Calculated properties

| compound | space group | system | theory | remark | mean electron mass [m_e] |
|---|---|---|---|---|---|
| Sn3Zn4GeN8 | #1 | - | r2SCAN meta-GGA | - | 0.10 |
| Na3BiS4 | I-43m | - | r2SCAN meta-GGA | - | 0.65 |
| CdPb4S3Se2 | #107 | - | HSE06 hybrid DFT | - | 0.21 |
| TiCdTeO6 | #149 | - | DFT-LDA | - | 0.45 |
| Mg2Cd2SSe3 | #156 | - | DFT-LDA | - | 0.12 |
| Nb2Mg2O7 | #12 | - | DFT-LDA | - | 1.69 |
| Ag4Ca2Ba2AsP3 | #8 | - | GAM | doubtful: the gap is so narrow that the bands may be inverted | 0.65 |
| CdNa2GeSe2S2 | #5 | - | DFT-LDA | - | 0.44 |
| AlIn2ScN4 | #38 | - | GGA-PBEsol | - | 0.19 |
| TiSi5C6 | #146 | - | GFN1-xTB (tight binding) | doubtful | 8.65 |
| Zn3HgS2Se2 | #25 | - | GGA-PBEsol | - | 0.08 |
| Li2SiN2 | #139 | on the lattice of Li2CN2 | DFT-LDA | - | 0.28 |
| Ge3Sn2Se4Te | #160 | - | r2SCAN meta-GGA | - | 0.28 |
| Sn2ZnMg3O8 | #166 | - | BLYP | - | 0.27 |
| Y3O4Br | P4/mmm | - | r2SCAN meta-GGA | - | 0.45 |
| Mn3HgSTe3 | #5 | - | r2SCAN meta-GGA | - | 0.22 |
| TiHf2S5Se | #8 | - | TASK | doubtful | 0.75 |
| BaMgBiF | P4/nmm | - | MN15-L | - | 0.33 |
| ZnCuAgSiTe4 | #82 | - | HSE06 hybrid DFT | - | 0.11 |
| PbGe4S2Se3 | #160 | - | DFT-LDA | doubtful: the gap is so narrow that the bands may be inverted | 0.16 |
| AgBa2P | #160 | - | GGA-PBEsol | - | 0.39 |
| HfSrP2O8 | #164 | - | AM05+U | - | 0.69 |
| Zn3CdO4 | #38 | - | r2SCAN meta-GGA | - | 0.16 |
| LiIn2NbO6 | R3 | - | r2SCAN+D3(BJ)-ATM | - | 0.49 |